| crystal | system | method | remark | Cl Bader charge (ground state) [e] |
|---|---|---|---|---|
| a-HfO2 (6.7 F/nm²) | Cl atom (bonded to 2 F, and to O of the surface) of intact adsorbed ClF3, at a coverage of 0.84/nm² | r²SCAN on r²SCAN+rVV10 geometries | one small patch, and a learned potential made the glass; the surface is metastable, as it has a lower form; partly dissociated, with a bond stretched by over 18%; at best metastable, as a reacted form is lower | 1.21 |